Calculations on FrNi₂Te₃ (francium nickel telluride) (P3̄m1) with r²SCAN+rVV10 yield a mean Bader charge (Fr) of 0.76 e, a mean Bader charge (Ni) of 0.07 e and a mean Bader charge (Te) of -0.30 e.
With DFT (r2SCAN), we obtain for Na2Mg2FeH8 (Pbam) a mean Bader charge (Na) of 0.85 e, a mean Bader charge (Mg) of 1.67 e, a mean Bader charge (Fe) of 0.20 e and a mean Bader charge (H) of -0.66 e.
Calculations on KAs₄O₆Br (P6/mmm) with r²SCAN+rVV10 yield a mean Bader charge (K) of 0.91 e, a mean Bader charge (As) of 1.75 e, a mean Bader charge (O) of -1.20 e and a mean Bader charge (Br) of -0.70 e.
Calculations on Na3AlP2 (Ibam) with DFT (r2SCAN) yield a mean Bader charge (Na) of 0.82 e, a mean Bader charge (Al) of 2.12 e and a mean Bader charge (P) of -2.29 e.
With r²SCAN+U, we obtain for BaPuF₅ (barium plutonium fluoride) (P4/mmm) a mean Bader charge (Ba) of 1.74 e, a mean Bader charge (Pu) of 2.35 e and a mean Bader charge (F) of -0.82 e.
With DFT (r2SCAN), we obtain for La₃Ag₂In intermetallic (P3̄m1) a mean Bader charge (La) of 1.28 e, a mean Bader charge (Ag) of -1.22 e and a mean Bader charge (In) of -1.38 e.
With r²SCAN+U, we obtain for Fe₂MgAsO₄ (C2/c) a mean Bader charge (Mg) of 1.76 e, a mean Bader charge (Fe) of 1.40 e, a mean Bader charge (As) of 1.08 e and a mean Bader charge (O) of -1.41 e.
With DFT (r2SCAN), we obtain for Mn₃AlC (manganese aluminum carbide) (Pm3̄m) a mean Bader charge (Mn) of 0.44 e, a mean Bader charge (Al) of 0.36 e and a mean Bader charge (C) of -1.68 e.
Calculations on K₇O₂IBr₂ (I4/mmm) with r²SCAN+rVV10 yield a mean Bader charge (K) of 0.79 e, a mean Bader charge (O) of -1.52 e, a mean Bader charge (I) of -0.81 e and a mean Bader charge (Br) of -0.86 e.
With DFT (r2SCAN), we obtain for Ca2LaGaN (P4/mmm) a mean Bader charge (Ca) of 1.33 e, a mean Bader charge (La) of 1.40 e, a mean Bader charge (Ga) of -2.09 e and a mean Bader charge (N) of -1.97 e.
With DFT (r2SCAN), we obtain for LuYV₂O₈ (lutetium yttrium vanadium oxide) (I4̄m2) a mean Bader charge (Lu) of 2.30 e, a mean Bader charge (Y) of 2.31 e, a mean Bader charge (V) of 2.27 e and a mean Bader charge (O) of -1.14 e.
With r²SCAN+rVV10, we obtain for Ba₂In₃Bi₂ intermetallic (C2/m) a mean Bader charge (Ba) of 1.25 e, a mean Bader charge (In) of -0.23 e and a mean Bader charge (Bi) of -0.90 e.